DFT results

Compound	Symmetry	Theory	Density [g/cm³]	Energy above competing phases [meV/atom]	Cohesive energy [eV/atom]
monoclinic V2Hg3O6	C2/m	DFT-r2SCAN	7.21	7	4.23